a-SiO2 with 4.1 surface OH sites per nm², etch step (*O)SiF3 + CH2F2(g) → *OCH2F + SiF4(g) (CH2F2 breaking the last Si-O back bond; once the site has reacted with 2 HF), initial d(Si-F) = 1.56, 1.57, 1.57 Å and d(Si-O) = 1.60 Å at the reacting Si, 1.60 Å bond broken, cell area 1.45 nm²
functional: HSE06-D3(BJ)//r²SCAN+rVV10
remark: not checked against measurements; a better way to the gas may need less; one patch of a glass that a learned potential made; one site of one small amorphous model; the surface is metastable, as it has a lower form
desorption energy of the gas-phase product: 0.31 eV

β-Si3N4(0001) with 6.0 NH2 and 6.0 NH per nm², reaction N-H* + Hf(NEtMe)4 → N-Hf(NEtMe)3* + HNEtMe (first ligand exchange), 1.50 nm² cell
functional: rev-vdW-DF2//r²SCAN+rVV10
remark: not checked against measurements; includes a rearrangement after desorption
desorption energy of the gaseous product: -0.24 eV